First-principles data

orthorhombic europium(II) hydride (EuH2) (Pnma, no. 62), ε_biax = -0.75% in the (001) plane by DFT-PBEsol -> longest center-to-vertex distance in the H coordination polyhedron 2.898 Å, relative change in the (001) interplanar spacing 0.496 %